Computed values

[DFT-r2SCAN] BaBiBS4 [C2/m], (401) surface: surface energy per unit area = 0.2 J m⁻²
[r²SCAN+rVV10] Cu2CdGeSe3S [Cm], (010) surface: surface energy per unit area = 0.6 J m⁻²
[r²SCAN+U] NdCoB5O10 [P21/c] (remark: 4f moments left out; the magnetic order is undecided): largest local moment = 2.63 Bohr magnetons, volume magnetization μ0M = 0.22 T, energy change from FM to the most stable non-FM ordering = 0.0 meV per magnetic atom
[r²SCAN+rVV10] zinc beryllium selenide ZnBe2Se3 [Cc]: area fraction of the dominant facet family in the Wulff shape = 33 %, Wulff shape sphericity Ψ = 0.90
[DFT-r2SCAN] Mg2Au3 intermetallic [I4/mmm], (110) facet: meta-GGA (r2SCAN) adsorption energy for *H = 0.01 eV, meta-GGA (r2SCAN) adsorption energy for *Cl = -1.76 eV, r2SCAN adsorption energy of H relative to that of Cl = 1.77 eV
[DFT-r2SCAN] (001)-oriented inverse spinel nickel gallate surface [Imma] (remark: may be polar): surface energy per unit area = 1.8 J m⁻²
[r²SCAN+U] calcium copper fluoride CaCuF4 [I4/mcm]: crystal density = 4.00 g/cm3, E_compound − E_competing phases = -13 meV per atom
[r²SCAN+rVV10] scandium hafnium sulfide ScHf3S6 [C2/m], (131) facet: work function = 3.8 eV